According to r2SCAN meta-GGA, monoclinic In2Ga2AlP4Sb in Pm, no. 6 has a mixing enthalpy with respect to R3m In4AlP4Sb and R3m Ga4AlP4Sb of 14.52 meV/atom.